Calculated properties

* BaZnGe (space group P4/nmm, No. 129): DFT-r2SCAN density of electronic states g(E) within roughly 0.4 eV on either side of the Fermi level 0.180 states/eV per atom, max. Γ phonon freq. (computed cell) 176.9 cm^-1
* Pt$_{2}$SnPdSe$_{8}$ (space group P$\bar{1}$, No. 2): optPBE-vdW density of electronic states g(E) within roughly 0.4 eV on either side of the Fermi level 0.250 states/eV per atom, enthalpy of mixing ΔH$_{mix}$ from the C2/m end members PtPdSe$_{4}$ and PtSnSe$_{4}$ 2.819 meV/atom
* OsHI$_{6}$ (space group C2/m, No. 12), at a pressure of 2 GPa: r2SCAN-L density of electronic states g(E) within roughly 0.4 eV on either side of the Fermi level 0.926 states/eV per atom
* Pt$_{4}$Zn$_{6}$LiAu (space group I4/mmm, No. 139): AM05 density of electronic states g(E) within roughly 0.4 eV on either side of the Fermi level 0.223 states/eV per atom